According to DFT-r2SCAN, Ag4Ca3Sc (space group P4/mmm) has a width of hyperbolic range of 0.00 eV and a mean interband ε2 from 800 to 2500 nm of 16.
According to DFT-r2SCAN, Au3Cu2Zn3 (space group P-62m) has a width of hyperbolic range of 0.00 eV and a mean interband ε2 from 800 to 2500 nm of 38.
According to DFT-r2SCAN, Ni5SbZn2 (space group I4/mmm) has a width of hyperbolic range of 0.00 eV and a mean interband ε2 from 800 to 2500 nm of 39.
At the DFT-r2SCAN level, Zr2Ni6Zn (space group P-3m1) shows a width of hyperbolic range of 0.00 eV and a mean interband ε2 from 800 to 2500 nm of 46.